Calculated properties

We ran r2SCAN+rVV10 on AgGaSiTe4 (I-4) and found that its magnetic moment is 0.00 μB per atom.